{"compound": "Rb2HfCl4Br2", "space_group": "C2/m", "system": "lattice parameters set to Cs2HfCl4Br2 values", "method": "rSCAN", "theoretical energy gap [eV]": 4.20}
{"compound": "Ba3HfZr2P6", "space_group": "C2/m", "method": "HSE06", "theoretical energy gap [eV]": 0.00}
{"compound": "IrRu7", "space_group": "Fm-3m", "system": "lattice parameters set to IrNi7 values", "method": "OFR2", "theoretical energy gap [eV]": 0.00}
{"compound": "ordered Al1.5Ga2.5C3", "space_group": "Pm", "method": "HSE06", "theoretical energy gap [eV]": 1.55}